According to r2SCAN, an O atom (bonded to 2 In and 2 Ga; 3.79 Å from the defect) at an O vacancy (charge +2; the missing O was bonded to 3 In; nearest metals In at 2.3 Å, In at 2.5 Å, In at 2.7 Å, In at 3.2 Å and Ga at 3.5 Å) in a-InGaZnO4 obtained at a quenching rate of 270 K ps⁻¹ (remark: not checked against measurements; a learned potential made the glass; without the cell's charged background, about 0.2 eV higher per unit of positive charge; with the core hole its sign may differ) has an initial-state ΔBE(O 1s) vs. the O mean in the defect-free film of 0.01 eV and an initial-state ΔBE(O 1s) vs. the same atom without the defect of -0.54 eV.